First-principles data

Compound  Space group  System  Method  Remark  Calculated band gap [eV]  measured
ordered Ba2.5Sr1.5CaZn  #107  I4mm ordering, 53% unlike pairs  rev-vdW-DF2  -  0.00  -
C28Cl14O6  #14  -  HSE06+D3(BJ)  -  1.32  -
Zr2RuPt3Si4  #115  -  HSE06  -  0.00  -
Pb3In2O5Se  #123  -  HSE06  -  0.63  -
GaBP2  #160  cell parameters taken from GaBAs2  r2SCAN  -  0.97  -
CoPtNi3Al5  #107  -  MGGAC  -  0.00  -
Cu5Zn2Al  #139  -  HSE06  -  0.00  -
iodide of Millon's base (Hg2NI)  -  -  HSE06  -  1.55  -
ordered Si0.5Sn0.5  #164  uniaxial strain ε = -1% along [11-20]  evGW@r2SCAN  doubtful  0.69  -
Pt2NiAl3  #115  external pressure of 8 GPa  HSE06  -  0.00  -
hexagonal GeSb4Te7  #164  sheared by +2.25% between the [11-20] and [1-100] axes  B1WC  doubtful  0.72  GeSb4Te7 (amorphous): optical gap 0.5 eV (film, optical transmission)
Ni5Cu7  P3m1  -2.4% biaxial strain in the (0001) plane  vdW-DF2  -  0.00  -